r2SCAN predicts that LiMn2S4 [P2/m] has an enthalpy of formation of -1.0 eV atom⁻¹. r2SCAN predicts that TiVAl2 [P4/mmm] has a V/N of 15 Å3/atom. r2SCAN predicts that Zr3Ni [Cmcm] has an ωp of 2.65 eV, a root mean square (RMS) electron velocity on the Fermi surface of 2.18 ×10⁵ m/s, a product of resistivity and mean free path of 16.8 ×10⁻¹⁶ Ω m², a minimum unscreened plasma frequency of 2.20 eV, a ħω_p (max) of 3.04 eV and a resistivity–mean free path product along the best axis of 13.4 ×10⁻¹⁶ Ω m². r2SCAN predicts that AuCu3-type YSn3 [Pm-3m] has a compression modulus of 63 GPa. r2SCAN+rVV10 shifted to the HSE06 gap gives Ba3MnS5 [I4/mcm] a static refractive index n(0) of 2.76, an electronic dielectric constant of 7.63, an index of refraction at 589 nm of 2.36, a long-wavelength refractive-index anisotropy of 0.248, a birefringence (λ = 589 nm) of 0.035 and a direct absorption onset at α = 1 μm⁻¹ of 1.04 eV. r2SCAN predicts that NiPt2Zn [Cmmm] has an average Bader volume of Ni of 10.2 Å3, an average Bader volume of Pt of 17.2 Å3 and an average Bader volume of Zn of 9.7 Å3. r2SCAN+U predicts that CsPuSnCl6 [P312] has an enthalpy of formation of -2.0 eV atom⁻¹. r2SCAN gives NbNiRuRh [Pmmm] an ε2^inter(0.5 eV) of 49, an ε2^inter(0.75 eV) of 43, an ε2^inter(1 eV) of 43, an ε2^inter(1.25 eV) of 41, an ε2^inter(1.5 eV) of 51 and an ε2^inter(2 eV) of 51.